1. CaGeO$_3$ perovskite (Pnma): B3LYP formation energy from the elements -2.3 eV per atom [observed: CaGeO3 (triclinic, P-1): formation enthalpy = -1285.3 kJ/mol (298 K)]
2. rhombohedral Fe$_2$LuO$_4$ (R$\bar{3}$m): vdW-DF-cx formation energy from the elements -2.1 eV per atom